Simulation summary

formula  space group  system  theory  result
trigonal Nb2CoCuSn2  P3m1, #156  [1-100] axis strained uniaxially by +1.5%  PBEsol  lattice constant a 4.391 Å; length of lattice vector c 5.969 Å; D_calc 9.184 g/cc; average nearest-neighbour interatomic distance 2.610 Å; shortest Cu–neighbor distance in the first coordination shell 2.531 Å; distance from Cu to its farthest first-shell neighbor 2.843 Å
Mo3RuNi2Si3  P3m1  -  PBE  lattice constant a 3.955 Å; length of lattice vector c 10.10 Å; D_calc 7.165 g/cc; average nearest-neighbour interatomic distance 2.403 Å
PtNiGeSi  P21  -  PBEsol  lattice constant a 4.918 Å; b-axis length 4.546 Å; length of lattice vector c 5.019 Å; D_calc 10.65 g/cc; average nearest-neighbour interatomic distance 2.399 Å; conventional-cell β 99.87 deg
rhombohedral BaAl2SnO6  R32, #155  pressure: 4.5 GPa  PBE  lattice constant a 5.364 Å; length of lattice vector c 13.41 Å; D_calc 6.052 g/cc; average nearest-neighbour interatomic distance 2.007 Å; average nearest-neighbor distance at the 3-coordinate Sn site 2.071 Å